Computed values

Crystal & Space group & Case & Functional & Remark & Result \\
\hline
gas-phase reaction AlHCl2 → AlHCl + Cl & - & - & r²SCAN-D4//PBE0-D3(BJ) & not checked against measurements & ΔH$_{rxn}$ at 298 K 485.0 kJ mol⁻¹ \\
carbon (C) & Fd-3m, cubic & O-vacancy complex, charge -1, spin 3/2, about Cs symmetry, nucleus: C with 4 C at 1.53 to 1.55 Å, 2.34 Å from the atom with the most spin, mean of 2 alike & HSE06 & the ground state is unsure & smallest-magnitude principal component of the carbon-13 HFC tensor 12.5 MHz; middle principal component of the carbon-13 HFC tensor (ordered by magnitude) 12.6 MHz; largest-magnitude principal value of the ¹³C hyperfine tensor 16.9 MHz; core polarisation term of the ¹³C isotropic HFCC -1.09 MHz \\